The initial uptake of HfCl4 after the inhibitor 1-hexyne (100 Pa; a full layer wherever it stays) on bare W(110) vs. amorphous Si₃N₄, NH₂ and NH densities 4.3 and 4.3 nm⁻² (precursor at 10 Pa) was studied in transition-state theory on r2SCAN+rVV10 (no better than guessing on published processes) (remark: this method missed its lab check on sticking probabilities; first steps on ideal surfaces, not a film's selectivity; one patch of a glass that a learned potential made; the limits are for a further step that takes 1 s or no time; the slab has a lower form; this approach missed its lab check on selectivity; uptake on Si3N4 may be too high; uptake on W(110) is rough), where its lower limit of log_10[R_uptake(W(110))/R_uptake(Si₃N₄)] at 150 °C equals -31.7, its lower limit of log_10[R_uptake(W(110))/R_uptake(Si₃N₄)] at 250 °C equals -29.1, its lower limit of log_10[R_uptake(W(110))/R_uptake(Si₃N₄)] at 350 °C equals -27.2, its upper limit of log10 of the uptake rate on W(110) over that on Si₃N₄ at 150 °C equals -25.0, its upper limit of log10 of the uptake rate on W(110) over that on Si₃N₄ at 250 °C equals -21.1 and its upper limit of log10 of the uptake rate on W(110) over that on Si₃N₄ at 350 °C equals -18.4.